{"compound": "Au₂Ca₃Ga₇", "space_group": "R-3m, No. 166", "method": "r2SCAN", "resistivity times mean free path along worst axis [×10⁻¹⁶ Ω m²]": 20.9}